First-principles data

molybdenum manganese arsenide (MoMnAs) in P4/nmm, +1.5% strain applied along the [100] axis | PBEsol | unit-cell parameter c: 6.333 Å | mass density: 8.304 g/cc | nearest-neighbor distance averaged over all atoms: 2.513 Å | shortest bond length from Mn to its first coordination sphere: 2.450 Å | longest Mn bond length in the first coordination shell: 2.785 Å | mean transverse strain ε_trans: -0.643 %